Calculated properties

crystal, space group, theory, result
C7H20ClO2PSi2, P-1, r2SCAN+rVV10, electron mass (at 20° from b) 0.63 m_e; electron mass (at 22° from the normal to the bc plane) 0.86 m_e; electron mass (at 13° from [11−1]) 0.97 m_e
monoclinic Rb₃Au₃Cl₈, No. 15, r2SCAN+rVV10, electron mass (at 18° from [101]) 0.24 m_e; electron mass (at 5° from [10−1]) 5.0 m_e; electron mass (along b) 11 m_e
orthorhombic YF₃, No. 62, r2SCAN, electron mass (along c) 1.9 m_e; electron mass (along b) 2.6 m_e; electron mass (along a) 22 m_e
allochalcoselite (PbCu₆O₂(SeO₃)₂Cl₅), -, r2SCAN+rVV10, electron mass (along b) 2.4 m_e; electron mass (normal to the bc plane) 17 m_e; electron mass (along c) 23 m_e
triclinic C₁₇H₁₅ClCuN₂O₂, No. 2, r2SCAN+rVV10, electron mass (along c) 30 m_e
rhombohedral Ni(OH)F, No. 160, r2SCAN+U+rVV10, electron mass (in the ab plane) 1.6 m_e; electron mass (along c) 2.1 m_e
tetragonal Tl₃CoBr₅, No. 140, r2SCAN+U+rVV10, electron mass (in the ab plane) 5.9 m_e; electron mass (along c) 4.7 m_e
Cs3TaSe4, Pnma, r2SCAN+rVV10, electron mass (along a) 1.7 m_e; electron mass (along c) 2.4 m_e; electron mass (along b) 3.2 m_e
rhombohedral ordered TlSr₀.₅Ca₀.₅Br₃, No. 146, r2SCAN+rVV10, electron mass (in the ab plane) 1.9 m_e; electron mass (along c) 0.78 m_e
orthorhombic BaSr₂SnCl₈, No. 47, r2SCAN+rVV10, electron mass (along a) 0.78 m_e; electron mass (along b) 1.2 m_e
trigonal Rb₂Cd₂Si₂O₇, No. 162, r2SCAN, electron mass (in the ab plane) 0.40 m_e; electron mass (along c) 0.43 m_e
monoclinic KHg(SCN)₃, No. 11, r2SCAN, electron mass (along a) 0.64 m_e; electron mass (along b) 1.1 m_e; electron mass (normal to the ab plane) 12 m_e
orthorhombic BaLuCuS₃, No. 63, r2SCAN, electron mass (along a) 0.34 m_e; electron mass (along b) 0.81 m_e; electron mass (along c) 0.92 m_e
monoclinic PaI₃Br, No. 12, r2SCAN+rVV10, electron mass (along b) 4.1 m_e; electron mass (normal to the ab plane) 47 m_e
orthorhombic Ca₇TiN₆, No. 72, r2SCAN, electron mass (along c) 0.52 m_e; electron mass (along a) 0.58 m_e; electron mass (along b) 0.59 m_e
LiSc2Cl6, R3, r2SCAN, electron mass (in the ab plane) 6.0 m_e; electron mass (along c) 6.0 m_e